Calculated properties

TlVO₃ (space group Pbcm); r²SCAN; density: 6.05 g/cm³; energy above competing phases: 2 meV/atom; cohesive energy: 5.16 eV/atom [lab value: density = 6.09 g/cm³ (290 K)]
KTaN₂ (space group I4̄2d); r2SCAN+rVV10; density: 5.70 g/cm³; cohesive energy: 5.84 eV/atom
Zn₃S₂F₂ (space group I4̄m2); r²SCAN; density: 4.20 g/cm³; energy above competing phases: 32 meV/atom; cohesive energy: 3.37 eV/atom
ZnCo₂Al₂O₇ (space group R3m); r²SCAN; density: 5.20 g/cm³; cohesive energy: 5.29 eV/atom
Pd3Pb (space group Pm-3m); r²SCAN; density: 12.92 g/cm³; energy above competing phases: -63 meV/atom; cohesive energy: 4.08 eV/atom; states at Fermi level: 0.17 per eV per atom [lab value: density = 13.32 g/cm³ (zvyagintsevite)]
LuTa₇Rh₂ (space group P4/mmm); r²SCAN; density: 15.49 g/cm³; energy above competing phases: 41 meV/atom; cohesive energy: 7.40 eV/atom; states at Fermi level: 0.87 per eV per atom
wurtzite MgTe; r2SCAN+rVV10; density: 3.77 g/cm³; energy above competing phases: -493 meV/atom; cohesive energy: 3.19 eV/atom [lab value: density = 3.86 g/cm³ (wurtzite, calculated density); MgTe (phase not stated): cohesive energy = 571 kJ/mol (heats of formation)]
TiO₂ (space group Pmmn); rev-vdW-DF2; density: 3.89 g/cm³; energy above competing phases: 55 meV/atom [lab value: TiO2 (rutile, P42/mnm): density = 4.26 g/cm³ (white pigment)]
GaAlPSe (space group R-3m); optB86b-vdW; density: 3.76 g/cm³; energy above competing phases: 8 meV/atom
ThRhBC (space group P4/nmm); r²SCAN; density: 10.45 g/cm³; cohesive energy: 7.04 eV/atom; states at Fermi level: 0.231 per eV per atom
SrPd2As2 (space group P4/mmm); r²SCAN; density: 7.40 g/cm³; energy above competing phases: 18 meV/atom; cohesive energy: 3.97 eV/atom; states at Fermi level: 0.26 per eV per atom
Ag₂PdCl₄ (space group Cmce); r2SCAN+rVV10; density: 4.82 g/cm³; energy above competing phases: 14 meV/atom; cohesive energy: 2.97 eV/atom
HfHg₂B (space group P3̄m1); r²SCAN; density: 14.01 g/cm³; cohesive energy: 3.77 eV/atom; states at Fermi level: 0.39 per eV per atom
Rb₂LiVO₄ (space group Cmc2₁); r²SCAN; density: 3.61 g/cm³; energy above competing phases: -21 meV/atom; cohesive energy: 4.83 eV/atom
Ir₂ZnAl (space group Fm3̄m); r²SCAN; density: 14.73 g/cm³; energy above competing phases: 7 meV/atom; cohesive energy: 5.50 eV/atom; states at Fermi level: 0.22 per eV per atom
ScAlCO (space group R3̄m); r2SCAN+rVV10; density: 3.59 g/cm³; energy above competing phases: 15 meV/atom; cohesive energy: 6.58 eV/atom